DFT results

Compound  Method  Calculated lowest direct bandgap [eV]  lab value
tetragonal BaTiO3  HSE12s  3.947  smallest direct gap 3.05 eV (298 K, optical absorption)